First-principles data

| compound | space group | method | result |
|---|---|---|---|
| MgGe$_2$Se$_3$ | No. 71 | DFT (r2SCAN) | energy above the convex hull 106 meV/atom; energy of cohesion 3.39 eV per atom; crystal density 5.15 g/cm^3 |
| kappa-Co$_3$AlC | - | DFT (r2SCAN) | plasma frequency ω$_p$ 3.84 eV; rms electron group velocity at E$_F$ 4.08 ×10⁵ m/s; λ × ρ$_0$ 14.2 ×10⁻¹⁶ Ω m²; transport spin polarisation 30 % |
| Sc$_3$TiCo$_2$ | No. 63 | DFT (r2SCAN) | net magnetic moment μ 0.31 μ_B/atom |
| Ti$_2$Pt$_3$Cu$_2$ | No. 12 | DFT (r2SCAN) | atomic volume 14.4 Å³ per atom |
| HfGe | No. 194 | DFT (r2SCAN) | average volume of hafnium atoms by Bader partitioning 15.3 Å³; average volume of germanium atoms by Bader partitioning 24.0 Å³ |
| YCuIn$_3$ | No. 107 | DFT (r2SCAN) | incompressibility 74 GPa |
| AgCoF$_4$ | No. 65 | r2SCAN+U | average volume of silver atoms by Bader partitioning 18.1 Å³; average volume of cobalt atoms by Bader partitioning 7.7 Å³; average volume of fluorine atoms by Bader partitioning 14.3 Å³ |
| HfFeZn$_2$ | No. 63 | DFT (r2SCAN) | atomic volume 15.4 Å³ per atom |
| VMnNiPt | No. 47 | DFT (r2SCAN) | modulus of rigidity (G) 105 GPa; modulus of elasticity 264 GPa; Poisson ratio (ν) 0.26; crystal density 11.4 g/cm^3; modulus of hydrostatic compression 179 GPa; universal anisotropic index 0.98 |
| FeWN$_2$ | No. 194 | DFT (r2SCAN) | mean Bader charge on iron atoms 1.23 e; mean Bader charge on tungsten atoms 1.83 e; mean Bader charge on nitrogen atoms -1.53 e |
| strontium hydrogen selenite (Sr(HSeO$_3$)$_2$) | No. 2 | r2SCAN+rVV10 | elastic stiffness constant C$_{24}$ 10.2 GPa; elastic stiffness constant C$_{25}$ -2.9 GPa; elastic stiffness constant C$_{26}$ -3.3 GPa; elastic stiffness constant C$_{34}$ 7.1 GPa; elastic stiffness constant C$_{35}$ 3.2 GPa; elastic stiffness constant C$_{36}$ 3.2 GPa |
| VMn$_2$Ir | No. 225 | DFT (r2SCAN) | plasma frequency ω$_p$ 3.00 eV; rms electron group velocity at E$_F$ 2.87 ×10⁵ m/s; λ × ρ$_0$ 17.7 ×10⁻¹⁶ Ω m²; transport spin polarisation 10 % |